Simulation summary

Formula  Space group  Case  Method  Remark  Result
amorphous InGaZnO4 with a low mass density of 4.75 g cm⁻³  -  Zn atom (bonded to 4 O; 3.24 Å from the defect) at interstitial H (charge -1; as a hydroxyl; nearest metals Zn at 2.5 Å, Zn at 2.5 Å, Zn at 3.2 Å, Ga at 3.6 Å and In at 3.6 Å)  HSE06 on r2SCAN geometries  such values missed their lab check; a learned potential made the glass; metals trap two of the electrons, and in HSE06 such forms are almost never as stable as charge +1  ⁶⁷Zn C_Q 24.2 MHz
the product complex of the gas-phase abstraction TiF4 + SiH3 → TiF3 + SiH3F  -  doublet  PBE0-D3(BJ)//ωB97X-D3(BJ)  not checked against measurements  298 K enthalpy referenced to the isolated reactants -100.2 kJ/mol
gas-phase electron–BH2 collision process yielding the BH⁺ fragment ion, a neutral H atom and 2 free electrons  -  -  B2GP-PLYP-D3(BJ)//ωB97X-D3(BJ)  not checked against measurements  thermochemical threshold at 0 K 13.12 eV
the reaction SiHCH3* → SiCH3* + H* on Co/Si-terminated CoSi(100)  -  -  optB88-vdW//rev-vdW-DF2  the same calculation in rev-vdW-DF2 missed its lab check; the top lies below the separated reactants or products  transition-state energy relative to the adsorbed reactant 0.19 eV
gallium(III) nitride  -  copper interstitial (Cu_i), charge state +1, free-carrier scattering neglected, directionally averaged  PBEsol (partly with r2SCAN force constants) + T-matrix and Boltzmann transport  the same calculation in r2SCAN missed its lab check on dopants that give free carriers; the defect's scattering is probably a little low  threshold defect concentration (10% decrease in lattice thermal conductivity κ_lat, 300 K) 5.1e+18 cm⁻³; threshold defect concentration (50% decrease in lattice thermal conductivity κ_lat, 300 K) 7.9e+19 cm⁻³
near-interface Si dangling-bond defect (two Ge neighbors, one O neighbor) in HfO2/SiO2/strained Si0.75Ge0.25(001) (lattice-matched in plane to Si)  -  0.4 Å into the Si0.75Ge0.25 from interface 4, the lower (001) face of Si0.75Ge0.25 against SiO2, total charge 0, reaction: among the atoms of Si-H + HCl, a step that breaks Si-H, O-H and Hf-Cl and forms Si-Cl and H-H  hybrid DFT (HSE06)  one path at one site in one model; not checked against measurements  energy of the initial state with respect to a lone neutral passivated site and a free HCl molecule -1.42 eV; reaction energy at infinite separation of reactants and products -0.69 eV
AlEt3 adsorbed on α-cristobalite SiO2(101) with 4.9 Si-CH3 per nm²  -  coverage 0.61 per nm², intact  r2SCAN+rVV10  not checked against measurements; counts from the monomer, though the vapour can be largely dimers  E_ads (negative for stable adsorption) -0.59 eV
bond scission of adsorbed CCCHCHCHO that gives CHCHCHCC* and O* on copper (111)  -  -  r2SCAN+rVV10//rev-vdW-DF2  the same calculation in rev-vdW-DF2 missed its lab check  transition-state energy relative to the adsorbed reactant 1.40 eV
zincblende SiGe  -  carbon–vacancy defect pair (C_Si–V_Si), an ordered alloy, charge -1, spin 1/2, about Cs symmetry, nucleus: Si with 4 Ge at 2.39 to 2.45 Å, 2.42 Å from the atom with the most spin, mean of 2 alike  r2SCAN on HSE06 geometries  the ground state is unsure; may be spin-contaminated; the isotropic part lacks core polarization  isotropic part of the ²⁹Si hyperfine tensor -20.6 MHz; anisotropic HF interaction constant b for ²⁹Si (defined by A∥ = a + 2b) -3.77 MHz
OH on Rh(111) with 3.0 preadsorbed CH2CHCH2 per nm²  -  simulation cell of 1.01 nm² in the surface plane  rev-vdW-DF2  -  shortest O–Rh bond length between adsorbate and surface 2.12 Å; O-H bond length of the adsorbed species 0.98 Å
MFM capacitor at 0 V (ferroelectric: tetragonal P4mm PbTiO3 (001), both electrodes: Pt (001))  -  17 cation planes thick, ending in TiO2, fcc Pt strained to fit the film, abrupt single-domain model, with Zr in place of all the outermost cations at its top interface, polarized away from the top interface  RPBE on r2SCAN+rVV10 geometries  not checked against measurements  electric field across the film thickness (negative when opposing the polarisation) -0.1 MV/cm
interstitial H in amorphous In-Ga oxide (In:Ga = 2:1)  -  -  DD-PBE0  a learned potential made the glass; not checked against measurements  standard deviation over sites of the lowest single-hop barrier for proton transfer to another O, charge +1 0.26 eV
TiPt8  I4/mmm, no. 139  -  DFT (r2SCAN)  not checked against measurements  Fermi surface area (both spin channels included) 40.5 Å⁻²; v_F (Fermi-surface average) 5.49 ×10⁵ m/s; N(E_F) 0.958 states/(eV atom)
O2 as a molecular interstitial in an amorphous oxide with cation composition Ga:Zn = 2:1  -  void-adjacent site, q = 0 geometry: triplet O2, d(O–Zn) = 2.34 Å, no metal bond on the second O  HISS  a learned potential made the glass; not checked against measurements, and a related check on crystals missed; one site in one model  (-/2-) defect level below the bottom of the conduction band 0.93 eV
gaseous Re(CO)4  -  -  ωB97M-V//PBE0-D3(BJ)  -  electronic ground-state spin multiplicity 2
OH-terminated amorphous Al2O3 (7.2 OH nm⁻²)  -  Si3H8 adsorbed, lateral cell area: 1.11 nm²  ωB97M-V//r2SCAN+rVV10  not checked against measurements; includes a surface proton's move; one patch of a glass that a learned potential made; the slab has a lower form  energy of molecular adsorption, with negative values meaning bound -0.94 eV
the gas-phase dissociative electron attachment e⁻ + GaH2(SMe) → GaH(SMe)⁻ + H  -  -  PBE0-D3(BJ)//ωB97X-D3(BJ)  not checked against measurements  thermochemical threshold at 0 K 1.57 eV
hexagonal germanium oxide  -  gallium substituting for germanium (Ga_Ge)  r2SCAN with HSE06 band edges + a polaron self-interaction correction  such peaks were too low in GaN; this method missed its lab check on levels  emission maximum assuming radiative electron capture by a center of charge 0 2.01 eV
dissociative electron attachment to gas-phase TiBr2 yielding Br⁻ and TiBr  -  -  PBE0-D3(BJ)//ωB97X-D3(BJ)  not checked against measurements  thermochemical threshold at 0 K 1.05 eV
formation of PtH(SiH3)Cl2(CO)2 from PtCl2(CO)2 and SiH4 by gas-phase oxidative addition  -  -  transition-state theory with Eckart tunneling on PW6B95-D3(BJ)//ωB97X-D3(BJ)  the same calculation in ωB97M-V missed its lab check on rates; may be far slower at low pressure  log10(k_∞/cm³ molecule⁻¹ s⁻¹) at 100 °C -25.5; log10(k_∞/cm³ molecule⁻¹ s⁻¹) at 200 °C -22.7; log10(k_∞/cm³ molecule⁻¹ s⁻¹) at 300 °C -20.9; log10(k_∞/cm³ molecule⁻¹ s⁻¹) at 400 °C -19.6
gas-phase ionizing electron–Ru(O)H2 collision yielding O + RuH2⁺ + 2e with the ion in a rearranged structure  -  -  r2SCAN-D4//ωB97X-D3(BJ)  not checked against measurements  thermochemical threshold at 0 K 13.19 eV
individual Au atom on a free-standing 1H-MoS2 membrane with a hole of one Mo atom and the six S atoms bonded to it  -  -  r2SCAN+rVV10  not checked against measurements; the empty opening is metastable; the atom falls into the opening, which then holds it; leaving the opening costs more  penetration barrier through the sheet from the landing site 0.00 eV
second intermediate in the aqueous cleavage of the Si-N bond of Si(NH2)3-NHSi(CH3)3 (a cluster model of SiCN) by acid hydrolysis with H3O⁺  -  3 further explicit waters, etchant at 1 mol/L, associative path; at this point: adduct  B3LYP-D4/C-PCM  -  internuclear distance of the scissile Si–N bond to the leaving group 1.735 Å; interatomic distance between Si and O in the new bond 1.803 Å; new bond–leaving group bond angle 95 degrees
the reaction Al(CH3)2Cl2* + RuCl(CO)3* → Ru(CH3)Cl(CO)3* + Al(CH3)Cl2* on Al-terminated RuAl(100)  -  -  optB88-vdW//rev-vdW-DF2  the same calculation in rev-vdW-DF2 missed its lab check  ΔE‡ from the separately adsorbed reactants 1.81 eV
NH3 adsorbed on the Ru(0001) surface  -  -  rev-vdW-DF2  this method missed its lab check on binding energies  ΔG_ads (harmonic approximation, 200 °C, 10 Pa) -0.06 eV; ΔG_ads (harmonic approximation, 300 °C, 10 Pa) 0.16 eV; ΔG_ads (harmonic approximation, 400 °C, 10 Pa) 0.37 eV
interstitial H near the interface of amorphous Al2O3 on amorphous InGaZn4O7  -  1.7 Å into the amorphous InGaZn4O7 from interface 2, bonded to 1 O at charge +1, bonded to 2 Zn at charge -1  HISS  one site in one model; shallow levels aren't counted; its depth differs with its charge  most stable charge state over the full E_F range of the a-InGaZn4O7 bandgap 1 e
polar Pca2₁ phase of HfO2 with 12.5 cat.% In and 12.5 cat.% Nb  -  σ = 0, single SQS configuration, Hf24In4Nb4O64  DFT-PBEsol  not checked against measurements  ε_∞ (mean) 5.39
hydroxylated anatase TiO2(001), with 4.7 terminal OH per nm²  -  C atom (in C11H24HfN3; bonded to 3 H and N; one of 6 alike) of reacted HfCp(NMe2)3 (turned into C11H24HfN3 (with H from the slab, on O)), coverage 0.78 per nm²  PBEsol ΔSCF on r2SCAN+rVV10 geometries  not checked against measurements; the real surface's full reconstruction is left out; other products may be lower  C 1s binding energy shift vs. C bound to 3 H and N in HfCp(NMe2)3 vapor -0.02 eV
interstitial Mo in amorphous Si4O5N2  -  charge state 0, averaged over cells  DFT (r2SCAN)  a learned potential made the glass  Bader charge of Mo at the highest-energy point of the migration path 0.90 e; transition-state total magnetic moment for migration 4 μ_B; shortest interatomic distance to Mo at the migration transition state 2.21 Å; strain energy of the glass at the transition state of migration 3.28 eV
hydrogenated a-SiCN containing 39 atom % H (Si36N22C28H54 supercell)  -  one CO molecule, at the transition state in the bottleneck of one simulation cell, centered 1.87 Å from the nearest atom of the unperturbed glass, shortest contact C···H 2.17 Å  r2SCAN+rVV10  the glass is a bond-switching model; for the intact gas, which may also react with the glass; the gas only turns or shifts at the saddle  highest harmonic vibrational wavenumber of the guest in the rigid glass 2160 cm^-1; ω_harm of the guest (2nd highest mode, fixed host) 250 cm^-1; guest harm. vib. freq. (3rd highest, glass fixed) 150 cm^-1; 4th highest harmonic eigenfrequency of the guest with the glass immobilised 140 cm^-1; 5th highest harmonic eigenfrequency of the guest with the glass immobilised 110 cm^-1
bare Mo(110)  -  MoCl5 adsorbed on a full inhibitor layer of pyridine (bound by pyridine → C5H4N* + ½ H2; 4.6 per nm²), 1.54 nm² cell  transition-state theory on r2SCAN+rVV10  not checked against measurements; each molecule is taken to wait as the bound ion; the adsorbed precursor is ionized, so this holds only at about one per cell; with estimated vibrations  Arrhenius activation energy for molecular desorption (400 °C) 2.37 eV; log10 of the attempt frequency for molecular desorption in s⁻¹ at 400 °C 16.8; decadic logarithm of the molecular desorption rate constant in s⁻¹ at 250 °C -6.0; decadic logarithm of the molecular desorption rate constant in s⁻¹ at 400 °C -0.9; decadic logarithm of the molecular desorption rate constant in s⁻¹ at 550 °C 2.3
Si(001)–Si4O5N2 interface  -  Si atom (bonded to 2 O at 1.64 to 1.66 Å and 2 Si at 2.42 to 2.45 Å; 0.7 Å from the defect's centre; at the interface) at a Si vacancy (charge -2; 0.6 Å into the Si from the interface) in a stack  HSE06 ΔSCF  atoms' shifts narrowly missed their lab check; one small model of the interface; atoms move off their sites; the frozen core made Si's shifts 12% too large in test molecules  Si 2p binding energy minus its mean over interior atoms of the silicon without the defect 0.80 eV